Calculated properties

- auricupride (Cu3Au), (111)-oriented surface, 4.3 Å thick film: EAM (force field) surface energy 1.37 J/m²